{"compound": "Hf2MoSi2", "space_group": "P4/mbm", "system": "(211) surface", "method": "r2SCAN", "surface energy γ [J m⁻²]": 2.3}
{"compound": "MgAu2Ga", "space_group": "No. 194", "system": "(10-13) facet", "method": "r2SCAN", "surface energy γ [J m⁻²]": 1.0}